Computed values

monoclinic ScAl7N8 in Cm, Mo substitutional on Sc, alloy with ordered site occupancies by r2SCAN → distance from the Mo atom to its nearest neighbour, N (charge -1) 2.04 Å, displacement of the Mo atom from the lattice site (charge -1) 0.47 Å, distance from the Mo atom to its nearest neighbour, N (charge -2) 2.12 Å, displacement of the Mo atom from the lattice site (charge -2) 0.34 Å
Ta3N5 in Cmcm, interstitial Mo by HSE06 → distance from the Mo atom to its nearest neighbour, N (charge +6) 1.93 Å, distance from the Mo atom to its nearest neighbour, N (charge +5) 2.11 Å, distance from the Mo atom to its nearest neighbour, N (charge +4) 2.16 Å, distance from the Mo atom to its nearest neighbour, N (charge +2) 2.20 Å, distance from the Mo atom to its nearest neighbour, N (charge +1) 2.14 Å, distance from the Mo atom to its nearest neighbour, N (charge 0) 2.15 Å
wurtzite AlN in P63mc, interstitial Mo by HSE06 (remark: the guest may have taken a host atom's site) → distance from the Mo atom to its nearest neighbour, N (charge +4) 1.90 Å
monoclinic GaAl7N8 in Cm, Mo substitutional on Al, alloy with ordered site occupancy, 4b crystallographic site with 4 adjacent nitrogen atoms, 1.89 Å away on average by DD-RSH-CAM → distance from the Mo atom to its nearest neighbour, N (charge +3) 1.84 Å, displacement of the Mo atom from the lattice site (charge +3) 0.03 Å, distance from the Mo atom to its nearest neighbour, N (charge +2) 1.90 Å, displacement of the Mo atom from the lattice site (charge +2) 0.07 Å, distance from the Mo atom to its nearest neighbour, N (charge +1) 1.95 Å, displacement of the Mo atom from the lattice site (charge +1) 0.11 Å
monoclinic YAl3N4 in Cm, Mo substitutional on Y, alloy with ordered site occupancies by DD-RSH-CAM → distance from the Mo atom to its nearest neighbour, N (charge +3) 1.82 Å, displacement of the Mo atom from the lattice site (charge +3) 0.04 Å, distance from the Mo atom to its nearest neighbour, N (charge +2) 1.86 Å, displacement of the Mo atom from the lattice site (charge +2) 0.02 Å, distance from the Mo atom to its nearest neighbour, N (charge +1) 1.96 Å, displacement of the Mo atom from the lattice site (charge +1) 0.10 Å
monoclinic Al7BN8 in Cm, Mo substitutional on B, alloy with ordered site occupancies by r2SCAN (remark: this charge state isn't settled) → distance from the Mo atom to its nearest neighbour, N (charge 0) 2.09 Å, displacement of the Mo atom from the lattice site (charge 0) 0.28 Å